[DFT-HSE06] In6SbPTe4 (space group C2/m): E_form = -0.3 eV per atom
[DFT-HSE06] In3YSb2S6 (space group Cm, monoclinic): E_form = -0.7 eV per atom